According to RPBE, a 2D sheet of Cl6 Cr1 V1 (remark: doubtful: the cell and its end members may not have kept one structure) has an energy of mixing from CrCl3 and VCl3 as such sheets of 14.79 meV/atom.